O7 Ru1 Y3 (space group C222_1), Rh substitutional on Ru, 1 in 4 / DFT (PBEsol) (remark: not the ground state; doubtful) / largest atomic spin magnetic moment: 1.575 Bohr magnetons
GdNbO4 (space group I41/a), (101) surface, 4.7 Å film / HSE06 hybrid DFT / largest atomic spin magnetic moment: 6.893 Bohr magnetons
Br1 F3 Rb1 Sb1 (space group P-1), Ge substitutional on Sb, 1 in 6 / HISS (remark: doubtful: the result may have an error that comes from the set-up or the analysis) / largest atomic spin magnetic moment: 0.178 Bohr magnetons
Li14 Mn2 O9 (space group P-3) / N12 / largest atomic spin magnetic moment: 4.112 Bohr magnetons
La1 O8 Rb1 W2 (space group C2/m), P substitutional on O (site 4 of 5), 1 in 16 / DFT (PBEsol) (remark: doubtful: differences from other cells or methods may come from unequal k-meshes, smearings or other settings) / largest atomic spin magnetic moment: 0.343 Bohr magnetons
Rb2AgFeF6 (space group Fm-3m), Mg substituting for Ag, 1 in 4 / mBEEF (remark: not the ground state) / largest atomic spin magnetic moment: 4.233 Bohr magnetons
infinite-layer SrCuO2, Re substitutional on Sr, 1 in 8 / HSE06 hybrid DFT (remark: doubtful: differences from other cells or methods may come from unequal k-meshes, smearings or other settings) / largest atomic spin magnetic moment: 1.411 Bohr magnetons
Gd1 Rb1 Te4(100) slab (space group P4/nbm), 6.8 Å film / HSE06 hybrid DFT / largest atomic spin magnetic moment: 6.907 Bohr magnetons
Co1 Ge2 Ni5 (space group Pbam), Zn substitutional on Ge, 1 in 8 / r2SCAN meta-GGA (remark: doubtful) / largest atomic spin magnetic moment: 1.340 Bohr magnetons
Ba2 Bi1 N1 Sr1 (space group P4/mmm), neutral Sr vacancy, 30-atom cell / HSEsol / largest atomic spin magnetic moment: 0.383 Bohr magnetons
Mn1 Se1 (space group I-4m2) / DFT-LDA / largest atomic spin magnetic moment: 4.403 Bohr magnetons
Ag1 O6 V2 (space group P-1) / DFT (PBEsol) / largest atomic spin magnetic moment: 0.421 Bohr magnetons
Bi1 Gd1 Pd1, (110)-oriented film, about 12 Å thick, with La for the outermost Gd / HSE12s / largest atomic spin magnetic moment: 7.078 Bohr magnetons
cubic perovskite BaFeO3 / HSE06 hybrid DFT / largest atomic spin magnetic moment: 3.733 Bohr magnetons
O4 Sn1 V1 (space group Cmmm) / PBEsol+SOC / largest atomic spin magnetic moment: 0.999 Bohr magnetons / maximum magnitude of the site-projected orbital moment: 0.031 Bohr magnetons
O4 Pu1 Sr1 (space group R-3m) / r2SCAN meta-GGA / largest atomic spin magnetic moment: 2.483 Bohr magnetons